## HfZrRh (space group P4/nmm, tetragonal)
r2SCAN meta-GGA results
optical reflectivity R at 450 nm: 52 %
optical reflectivity R at 550 nm: 60 %
optical reflectivity R at 633 nm: 57 %
optical reflectivity R at 650 nm: 57 %

## La3Cu2Ga4 (space group C2/m, monoclinic)
r2SCAN meta-GGA results
optical reflectivity R at 450 nm: 50 %
optical reflectivity R at 550 nm: 51 %
optical reflectivity R at 633 nm: 49 %
optical reflectivity R at 650 nm: 51 %

## BaPt3P (space group P4/nmm, tetragonal)
r2SCAN meta-GGA results
optical reflectivity R at 450 nm: 46 %
optical reflectivity R at 550 nm: 52 %
optical reflectivity R at 633 nm: 53 %
optical reflectivity R at 650 nm: 53 %

## Zr3Ni2In3 (space group P-62m, hexagonal)
r2SCAN meta-GGA results
optical reflectivity R at 450 nm: 50 %
optical reflectivity R at 550 nm: 56 %
optical reflectivity R at 633 nm: 53 %
optical reflectivity R at 650 nm: 53 %